Cs3TbBi2Te6 [#12] | r²SCAN+rVV10 | mh* (2° from c*) 5.5 m₀ | mh* perpendicular to that direction 0.77 m₀